{"formula": "LiNbO3-type lithium tantalate", "case": "carbon interstitial (Cᵢ)", "xc": "HSE", "remark": "a lower state may be missing; a charge may not be stable; this method missed its lab check on levels", "zero-phonon line for hole capture in charge state -1 [eV]": 4.31, "structural relaxation energy after a defect of charge -1 captures a hole [eV]": 1.17, "mean phonon energy ħω for hole capture at q = -1 [meV]": 96, "Huang–Rhys factor (lower bound) for hole capture in the -1 charge state": 12.2, "classical barrier ΔEb for non-radiative hole capture in the -1 charge state [eV]": 2.12, "peak photon energy emitted if hole capture by the -1 charge state is radiative [eV]": 3.14}
{"formula": "N penetration TS at NbSi₂(10-12) (Si-terminated)", "case": "9.8 nitrogen atoms per square nanometre adsorbed (10 per cell), the most weakly bound one between its most stable site up to 2.15 Å deep and its most stable site 2.15 to 4.3 Å deep, the others staying on the surface", "xc": "rev-vdW-DF2", "remark": "the layer reconstructs the surface, and other reconstructions may be lower", "height of the nitrogen atom over the uppermost atoms of the pristine surface [Å]": -1.62, "nearest-neighbor N–Si distance [Å]": 1.75, "nearest-neighbor N–Nb distance [Å]": 2.07, "nearest-neighbor N–N distance between this atom and the rest of the layer [Å]": 2.64, "N Bader charge [e]": -1.93}
{"formula": "clean Si(111)-(2×2) with adatoms", "case": "reaction GeH3Cl(g) → GeH3* + Cl* (dissociative adsorption; GeH3 goes to the Si rest atom and Cl to the Si adatom) at an adatom and the nearest rest atom (bare Si and bare Si), periodic surface cell, 1.54 nm²", "xc": "r2SCAN+rVV10", "remark": "not checked against measurements", "E_ads of the unreacted molecule (negative = bound) [eV]": -0.33, "energy of reaction, from isolated reactants to product [eV]": -2.51}
{"formula": "gas-phase dissociative ionization e⁻ + Mg(EtCp)(NH2) → Mg(EtCp)⁺ + NH2 + 2 e⁻", "xc": "ωB97M-V//ωB97X-D3(BJ)", "remark": "not checked against measurements", "thermochemical threshold Eth(0 K) [eV]": 9.96}
{"formula": "SiH₃N(CH₃)₂* dissociation to SiH₂N(CH₃)₂* + H* on the Ru/Si termination of CsCl-type RuSi(110), Si-precovered at 14.4 nm⁻²", "case": "cell cross-section 0.97 nm^2", "xc": "r2SCAN+rVV10//rev-vdW-DF2", "remark": "the same calculation in rev-vdW-DF2 missed its lab check on clean surfaces' barriers; the surface itself rearranges; it binds differently on the clean surface", "transition-state destabilisation relative to the clean surface, both energies referenced to the gas (positive = less stable) [eV]": 2.33}
{"formula": "a-InGaZnO (In:Ga:Zn = 1:3:6)", "case": "Ga atom (bonded to 4 O; 3.72 Å from the defect) at an O vacancy holding one H (charge -1; as H on metal; the missing O was bonded to 1 Ga and 3 Zn; nearest metals Zn at 1.5 Å, Ga at 1.7 Å, Zn at 2.0 Å, Zn at 2.3 Å and Ga at 3.4 Å)", "xc": "HSE06 on r2SCAN geometries", "remark": "such values missed their lab check; a learned potential made the glass; metals trap two of the electrons, and in HSE06 such forms are almost never as stable as charge +1", "⁷¹Ga quadrupolar coupling constant C_Q [MHz]": 20.8}
{"formula": "magnesium oxide", "case": "vacancy–titanium complex (VO–TiMg), ground-state configuration in each charge state", "xc": "r²SCAN", "remark": "the supercell may bias an open shell's anisotropy; not checked against measurements", "lowest principal elastic dipole moment at charge 0 (positive sign: defect expands the lattice) [eV]": 3.5, "P2 (q = 0), elastic dipole tensor eigenvalue with P1 ≤ P2 ≤ P3 (positive for expansion) [eV]": 5.1, "largest principal value of the elastic dipole tensor in charge state 0 (positive for lattice expansion) [eV]": 5.1}
{"formula": "amorphous In-Ga-Zn oxide (In:Ga:Zn = 1:3:2)", "case": "H atom (neighbours In at 1.80 Å (which has 4 O), Zn at 2.13 Å (4 O); nearest O at 2.49 and 2.62 Å) at an O vacancy with one H 2.4 Å away (charge 0; as H on metal; the missing O was bonded to 2 In, 1 Ga and 1 Zn; the metals nearest to the vacant site are In at 2.0 Å, In at 2.1 Å, Ga at 2.2 Å, Zn at 2.5 Å and Zn at 3.6 Å)", "xc": "LAK on r2SCAN geometries", "remark": "not checked against measurements; a learned potential made the glass; this form is never the stable one in HSE06", "isotropic ¹H HFCC [MHz]": 28, "¹H HFCC (smallest-magnitude principal component) [MHz]": 25.0, "¹H HFCC (intermediate-magnitude principal component) [MHz]": 25.8, "strongest principal hyperfine coupling to the hydrogen-1 nucleus [MHz]": 33.2}